DFT results

compound & symmetry & system & functional & remark & result \\
\hline
cubic Sc$_2$O$_3$ & - & defect pair of nitrogen incorporated on the oxygen sublattice and a scandium vacancy defect (N$_{\mathrm{O}}$–Vac$_{\mathrm{Sc}}$), charge +4, C1 symmetry, local vibrational mode: the highest of 5 found about its light atoms & PBEsol at r2SCAN's lattice & its lab check passed, but had no case like this & harmonic wavenumber ν̃ 1491 cm^-1 \\
α-cristobalite SiO2(101) with 4.9 single silanols per nm² & - & band of the symmetric C-H stretch of CH2 bonded to C and N (mixed with the symmetric C-H stretch of CH3 bonded to N; the lower in wavenumber of 2 such; one mode per cell) at the reacting site after the step O-H* + Hf(NEtMe)4 → O-Hf(NEtMe)3* + HNEtMe, 1.6 nm² cell & r2SCAN+rVV10 & such values missed their lab check in r2SCAN+rVV10; the product may have lower forms & band position (harmonic approximation) 2916 cm^-1; Morse-estimated fundamental ν$_{01}$ 2778 cm^-1; harmonic frequency of the deuterated isotopologue (D replacing H) 2122 cm^-1 \\
wurtzite GaN & P6$_3$mc, #186 & defect pair of zinc incorporated on the gallium sublattice and fluorine at an interstitial site (Zn$_{\mathrm{Ga}}$–F$_{\mathrm{i}}$), charge -1, Cs symmetry, local vibrational mode: the highest of 6, mostly of atoms other than the defect's F & PBEsol at r2SCAN's lattice & may lie within the host's longitudinal optical band & harmonic wavenumber ν̃ 746 cm^-1 \\
cubic C & Fd$\bar{3}$m, #227 & defect pair of interstitial carbon and hydrogen at an interstitial site (C$_{\mathrm{i}}$–H$_{\mathrm{i}}$), charge 0, Cs symmetry, local vibrational mode: the 3rd highest of 7, a bend or wag of H across its bond to C & HSE06 at r2SCAN's lattice & - & harmonic wavenumber ν̃ 1824 cm^-1 \\